Calculated properties

With HSE06, we obtain for a native C interstitial complexed with a N interstitial (C_i–N_i) in 4H-SiC [P6_3mc] (4H polytype, charge 0, spin 1/2, about C1 symmetry, nucleus: Si with 4 C at 1.84 to 1.89 Å, 2.75 Å from the atom with the most spin) (remark: this charge is never the stable one) a N↑ − N↓ in the atom's Voronoi cell of 0.038 electrons, a spin-up minus spin-down s occupation in the atom's PAW sphere of 0.011 electrons, a site-projected net spin of p character (PAW sphere) of 0.019 electrons and an integrated d spin density inside the atomic PAW sphere of 0.003 electrons.
With HSE06, we obtain for a Pt dopant on a Si site (Pt_Si) in alpha-quartz SiO2 (charge +1, spin 1/2, about C2 symmetry, nucleus: Si with 4 O at 1.59 to 1.68 Å, 3.15 Å from the atom with the most spin, mean of 2 alike) (remark: the ground state is unsure) a N↑ − N↓ in the atom's Voronoi cell of -0.001 electrons, a spin-up minus spin-down s occupation in the atom's PAW sphere of -0.001 electrons and a site-projected net spin of p character (PAW sphere) of -0.002 electrons.
Calculations on a Sb dopant on a N site (Sb_N) in β-Si3N4 (charge +1, spin 1/2, on the N site with 3 Si at a mean 1.74 Å, about Cs symmetry, nucleus: Si with 4 N at 1.72 to 1.74 Å, 4.17 Å from the atom with the most spin, mean of 2 alike) with DD-PBE0 on HSE06 geometries (remark: this charge is never the stable one) yield a N↑ − N↓ in the atom's Voronoi cell of 0.005 electrons.
With DD-PBE0 on HSE06 geometries, we obtain for a Pd substitutional (Pd_Si) in Si (charge +1, spin 1/2, about C3v symmetry, nucleus: Si with 4 Si at 2.34 to 2.37 Å, 6.1 Å from the atom with the most spin, mean of 3 alike) a N↑ − N↓ in the atom's Voronoi cell of 0.032 electrons.
Calculations on a Mo interstitial (Mo_i) in m-HfO2 (charge +1, spin 1/2, about C1 symmetry, nucleus: Hf with 7 O at 2.04 to 2.26 Å, 4.93 Å from the atom with the most spin) with DD-PBE0 on HSE06 geometries yield a N↑ − N↓ in the atom's Voronoi cell of 0.005 electrons.